Calculated properties

Crystal; Symmetry; System; Method; Volume in PBE [Å³ per atom]; Formation energy in PBE [eV per atom]
Ba₅Ta₂O₁₀; C2; compare: mixture; GGA-PBE; 16.87; -2.888